low-density amorphous InGaZnO4 (5.24 g/cm³), metal atom (of those within 4 Å) whose 1s level changes most at an O vacancy (charge +2) | r2SCAN ΔSCF (remark: not checked against measurements; a learned potential made the glass; without the cell's charged background, about 0.2 eV higher per unit of positive charge; some sites aren't minima in HSE06; most sites include a lasting rearrangement of the glass) | mean Zn 2p core-level binding-energy shift over 20 Zn sites (relative to the Zn mean in the defect-free film): 0.59 eV | Zn 2p BE shift vs. the defect-free film's Zn mean (lowest of 20 Zn sites): -0.73 eV | Eb(Zn 2p, highest of 20 Zn sites) − Eb(Zn 2p, defect-free film mean): 1.28 eV | Zn 2p ⟨ΔEb⟩ over the 11 sites with bonds to 3 O (zero at the mean Zn binding energy of the film without defects): 0.80 eV | Zn 2p ⟨ΔEb⟩ over the 9 sites with bonds to 4 O (zero at the mean Zn binding energy of the film without defects): 0.33 eV